Calculated properties

Q: What does DFT-PBEsol give for NbSi2 in P6222 (C40 structure, in tension along [0001], other stresses relaxed) (remark: past the first instability in r2SCAN)?
A: The true tensile stress at 17.5% strain is 36.8 GPa, the true tensile stress at 20% strain is 36.9 GPa and the true tensile stress at 22.5% strain is 35.7 GPa.

Q: What does DFT-PBEsol give for boron arsenide in F-43m, cubic (pulled along [100] under a steady isostatic pressure of 8 GPa, otherwise free to deform, stress and strain zeroed after pressurization)?
A: The true tensile stress at 15% strain is 39.6 GPa, the true tensile stress at 17.5% strain is 45.1 GPa, the true tensile stress at 20% strain is 50.1 GPa, the true tensile stress at 22.5% strain is 54.3 GPa, the true tensile stress at 25% strain is 57.0 GPa and the true tensile stress at 27.5% strain is 58.9 GPa.

Task: estimate the r2SCAN+rVV10 result for BN in P63/mmc (layered hexagonal structure, in tension along [2-1-10], other stresses relaxed) (remark: past the first instability in r2SCAN+rVV10).
Answer: true tensile stress at 40% strain 116.0 GPa

Task: estimate the RPBE result for silica in P41212, tetragonal (low cristobalite, [110] uniaxial tensile loading, transverse and shear stresses relaxed) (remark: past the first instability in r2SCAN).
Answer: true tensile stress at 47.5% strain 56.2 GPa and true tensile stress at 48.8% strain 56.5 GPa

Q: What does DFT-PBEsol give for ruthenium monosilicide in Pm-3m, cubic (uniaxial tension along [111] superimposed on a constant hydrostatic tensile stress of 2 GPa, other stress components relaxed, stress and strain relative to the hydrostatic state) (remark: past the first instability in r2SCAN)?
A: The true tensile stress at 7.5% strain is 13.3 GPa, the true tensile stress at 10% strain is 16.1 GPa, the true tensile stress at 12.5% strain is 18.2 GPa, the true tensile stress at 15% strain is 19.4 GPa, the true tensile stress at 17.5% strain is 20.2 GPa and the true tensile stress at 20% strain is 20.6 GPa.

Q: What does DFT-PBEsol give for an ordered alloy with Sn on 1 of 8 Ga sites in GaAs in F-43m (neutral Ga7SnAs8 cell of symmetry F-43m, in tension along [111], other stresses relaxed)?
A: The true tensile stress at 15% strain is 10.7 GPa, the true tensile stress at 17.5% strain is 11.0 GPa, the true tensile stress at 18.8% strain is 10.9 GPa and the true tensile stress at 20% strain is 10.5 GPa.

Task: estimate the DFT-PBEsol result for an ordered substitutional alloy with Ta occupying 1/16 of the Mo sites in molybdenum in Im-3m, cubic (Mo15Ta (Pm-3m), neutral cell, [100] uniaxial tension with lateral and shear stresses relaxed).
Answer: true tensile stress at 1% strain 3.87 GPa, true tensile stress at 2.5% strain 9.21 GPa, true tensile stress at 5% strain 17.1 GPa, true tensile stress at 7.5% strain 23.8 GPa, true tensile stress at 10% strain 28.2 GPa and true tensile stress at 12.5% strain 29.9 GPa

Task: estimate the DFT-r2SCAN result for platinum dialuminide in Fm-3m, cubic (cubic fluorite phase, [211] tensile loading, zero lateral and shear stresses).
Answer: true tensile stress at 1% strain 1.26 GPa, true tensile stress at 2.5% strain 3.03 GPa, true tensile stress at 5% strain 6.00 GPa and true tensile stress at 6.2% strain 6.97 GPa

Q: What does DFT-PBEsol give for an ordered substitutional alloy with Sn occupying 1/16 of the Ge sites in germanium in Fd-3m, cubic (Ge15Sn (R3m), uncharged cell, stretched in the [111] direction with all other strains free to relax)?
A: The true tensile stress at 15% strain is 12.2 GPa, the true tensile stress at 17.5% strain is 12.6 GPa, the true tensile stress at 20% strain is 12.5 GPa and the true tensile stress at 22.5% strain is 11.7 GPa.

Task: estimate the DFT-r2SCAN result for zinc sulfide in F-43m, cubic (stretched along [110], otherwise unconstrained).
Answer: true tensile stress at 15% strain 10.2 GPa, true tensile stress at 17.5% strain 10.9 GPa, true tensile stress at 20% strain 11.5 GPa, true tensile stress at 22.5% strain 11.7 GPa, true tensile stress at 25% strain 11.8 GPa and true tensile stress at 27.5% strain 11.9 GPa

Q: What does DFT-PBEsol give for Al3Sc in Pm-3m (L12 structure, under a constant hydrostatic pressure of 8 GPa, in tension along [111], other stresses relaxed, stress and strain counted from the hydrostatic state)?
A: The true tensile stress at 30% strain is 25.1 GPa, the true tensile stress at 32.5% strain is 25.1 GPa, the true tensile stress at 35% strain is 24.9 GPa, the true tensile stress at 37.5% strain is 24.6 GPa and the true tensile stress at 40% strain is 24.2 GPa.

Task: estimate the DFT-PBEsol result for GeTe in R3m (polar rhombohedral structure, in uniaxial strain normal to (11-20), lateral lattice held) (remark: past the first instability in r2SCAN).
Answer: true tensile stress at 24% strain 10.2 GPa, true tensile stress at 27% strain 10.2 GPa, true tensile stress at 30% strain 10.1 GPa and true tensile stress at 33% strain 9.73 GPa

Task: estimate the DFT-PBEsol result for an ordered substitutional alloy with S occupying 1/16 of the W sites in tungsten in Im-3m, cubic (W15S (P4mm), uncharged cell, stretched in the [100] direction with all other strains free to relax) (remark: the cell distorts with no load, and only one orientation of that was followed).
Answer: true tensile stress at 1% strain 3.45 GPa, true tensile stress at 2.5% strain 8.16 GPa, true tensile stress at 5% strain 14.7 GPa, true tensile stress at 7.5% strain 19.8 GPa, true tensile stress at 8.8% strain 21.6 GPa and true tensile stress at 10% strain 22.7 GPa

Task: estimate the DFT-r2SCAN result for sodium chloride in Fm-3m, cubic (stretched along [111], otherwise unconstrained) (remark: past the first instability in r2SCAN).
Answer: true tensile stress at 37.5% strain 11.8 GPa, true tensile stress at 40% strain 12.1 GPa, true tensile stress at 42.5% strain 12.3 GPa, true tensile stress at 45% strain 12.5 GPa, true tensile stress at 47.5% strain 12.6 GPa and true tensile stress at 50% strain 12.7 GPa

Q: What does DFT-PBEsol give for cobalt in P63/mmc, hexagonal (uniaxial tension along [0001] superimposed on a constant hydrostatic tensile stress of 2 GPa, other stress components relaxed, stress and strain relative to the hydrostatic state) (remark: past the first instability in PBEsol)?
A: The true tensile stress at 12.5% strain is 32.3 GPa, the true tensile stress at 15% strain is 35.2 GPa, the true tensile stress at 17.5% strain is 37.2 GPa, the true tensile stress at 20% strain is 38.4 GPa, the true tensile stress at 22.5% strain is 38.8 GPa and the true tensile stress at 25% strain is 38.9 GPa.

Q: What does DFT-r2SCAN give for an ordered alloy with Ni on 1 of 16 Ru sites in Ru in P63/mmc (neutral Ru15Ni cell of symmetry P-6m2, in tension along [0001], other stresses relaxed) (remark: run without spin, though a magnetic state lies lower at the highest stress)?
A: The true tensile stress at 10.8% strain is 37.3 GPa, the true tensile stress at 12.5% strain is 36.7 GPa and the true tensile stress at 15% strain is 36.1 GPa.